## Pd$_{12}$CuSb$_3$ (space group No. 123), neutral palladium monovacancy ($\mathrm{V_{Pd}}$) (site 5 of 5), 32-atom supercell, elemental reference states
BEEF-vdW results
remark: doubtful: it includes the strain energy of another functional's geometry
E$_{form}$: 0.58 eV

## TaW$_2$Mo (space group No. 44)
PBEsol results
bulk modulus: 284 GPa

## TiCo2Sn (space group P4/mmm), (110) surface, 6.5 Å film
PBEsol results
density of states N(E) averaged over approximately E$_F$ ± 0.2 eV: 0.663 states/eV per atom
DOS spin polarization near E$_F$: 8.05 %
maximum atom-resolved spin moment: 0.220 μB

## In$_4$P$_3$As (space group No. 6)
r2SCAN results
lattice constant a: 7.284 angstrom
unit cell dimension b: 4.204 angstrom
lattice constant c: 13.80 angstrom

## In4As3PS8Se8 (space group C2)
PET-OMat-S+D3(BJ) (machine-learned potential) results
bulk modulus: 21 GPa

## Ni$_3$In (space group No. 194), (0001) facet, 4.2 Å thick film
HSE06 results
magnetization M: 0.68 μB per atom

## WMoRu$_6$ (space group No. 164), (10$\bar{1}$0) facet, 9.4 Å thick film
PBEsol results
surface formation energy: 3.21 J m⁻²

## YNb$_2$B$_6$ (space group No. 191), (10$\bar{1}$0) facet, 4.7 Å thick film
r2SCAN results
density of states N(E) averaged over approximately E$_F$ ± 0.2 eV: 0.500 states/eV per atom